Simulation summary

r2SCAN+rVV10 predicts that a free-standing (111) film of 3 cation layers cut from polar orthorhombic (Pca21) HfO2 (polar axis c, with 4 × (O replaced by 2 F) on each face per 45 Å² cell) (remark: not checked against measurements; it may have no barrier to the lower form; only metastable) has a bulk-normalized polar displacement at the slab center (component along the bulk polarization) of 77 %, an absolute in-plane polar displacement of the cations with respect to the anions at mid-film of 0.194 angstrom and a polar displacement Δz (cation minus anion) in the central layers of the slab, toward the positive surface of 0.118 angstrom.
RPBE//rev-vdW-DF2 predicts that the CH3OH* → CH3O* + H* step on the (211) facet of Rh precovered with 1.7 hfac per nm² (1.78 nm² cell, hfac: hexafluoroacetylacetonate) (remark: not checked against measurements; the layer has a lower arrangement that the search missed; the search may have missed a lower arrangement of the layer) has a reaction energy for separately adsorbed reactants and products of -0.17 eV.
optB88-vdW on rev-vdW-DF2 geometries gives an ordered monolayer of the carboxylic acid C8H8O2 (R-COOH → RCOO* + H*, R = benzyl, H* on a surface anion) on bare α-Al2O3(0001) slab (areal density 2.56 nm⁻², 1-molecule supercell) (remark: not checked against measurements) an energy of reaction per attached molecule starting from the unfunctionalised substrate and the gas (negative if downhill) of -3.17 eV.
ωB97M-V//r2SCAN+rVV10 gives the ligand transfer F* + HBr → Br* + HF, which hands Br to a top Al atom (originally bonded to 4 F and 2 O) on amorphous AlOF (cell area 1.39 nm²) (remark: not checked against measurements; one site of one small amorphous model; the starting site has a lower form) an E_ads before reaction (negative = bound) of -0.54 eV, an energy of reaction between the separated reactants and the separated products of 0.30 eV, a reaction energy before product desorption, relative to the separated reactants of 0.16 eV and a desorption energy of the product molecule of 0.13 eV.